Q: What does r²SCAN give for Ca2MgTeO6 (space group P21/c)?
A: The centroid of the Ca-projected phonon DOS is 215 cm^-1, the centroid of the Mg-projected phonon DOS is 322 cm^-1, the centroid of the Te-projected phonon DOS is 269 cm^-1 and the centroid of the O-projected phonon DOS is 443 cm^-1.

Task: estimate the r²SCAN result for NdMnSbO (space group P4/nmm).
Answer: centroid of the Nd-projected phonon DOS 126 cm^-1, centroid of the Mn-projected phonon DOS 165 cm^-1, centroid of the Sb-projected phonon DOS 115 cm^-1 and centroid of the O-projected phonon DOS 379 cm^-1

Task: estimate the r²SCAN result for EuPt2 (space group Fd-3m).
Answer: centroid of the Eu-projected phonon DOS 95 cm^-1 and centroid of the Pt-projected phonon DOS 109 cm^-1

Task: estimate the r²SCAN+rVV10 result for Al2Se2S (space group Imm2).
Answer: centroid of the Al-projected phonon DOS 318 cm^-1, centroid of the Se-projected phonon DOS 153 cm^-1 and centroid of the S-projected phonon DOS 240 cm^-1